Q: What does r2SCAN give for tin carbide [R3m]?
A: The calculated Eg^dir is 1.040 eV.